Computed values

amorphous HfO2 with 6.7 OH/nm², reaction HfCl4 → HfCl3* + Cl* at a full inhibitor layer of pinacolborane (bound by HBpin + H* → BC6H12O2* + H2; 3.3 per nm²), less one molecule per cell,, 1.19 nm² cell | HSE06-D3(BJ)//r²SCAN+rVV10 (remark: not checked against measurements; one patch of a glass that a learned potential made) | ΔE_r for forming the adsorbed products from the non-interacting reactants -1.48 eV
clean tungsten (110) surface, reaction Hf(NMe2)4 → C8H23HfN4* + H* (by C-H scission; Hf(NMe2)4 = tetrakis(dimethylamido)hafnium) at a full inhibitor layer of butanethiol (bound by BuSH → C4H9S* + ½ H2; 6.1 per nm²), less one molecule per cell,, 1.48 nm² cell | rev-vdW-DF2//r²SCAN+rVV10 (remark: not checked against measurements; a product has no bond to the surface, and might desorb; the reference layer relaxed to a lower form) | ΔE_r for forming the adsorbed products from the non-interacting reactants 0.52 eV
clean copper (111) surface, reaction [C4H3S]* + Ru(tmm)(CO)3 → [C4H3S]Ru(tmm)(CO)2* + CO (Ru(tmm)(CO)3 = tricarbonyl(trimethylenemethane)ruthenium) at a full inhibitor layer of thiophene (bound by thiophene → C4H3S* + ½ H2; 4.7 per nm²), less one molecule per cell,, 1.48 nm² cell | optB88-vdW//r²SCAN+rVV10 (remark: not checked against measurements) | ΔE_r for forming the adsorbed products from the non-interacting reactants 0.57 eV
low-cristobalite SiO2(101) carrying 4.9 surface-bound Cl per nm², reaction RuO4 → RuO4 (which only trades O with the surface, and is left with no bond to it), 1.63 nm² cell | optB88-vdW//r²SCAN+rVV10 (remark: not checked against measurements; a product has no bond to the surface, and might desorb; other bonds change too) | ΔE_r for forming the adsorbed products from the non-interacting reactants -0.39 eV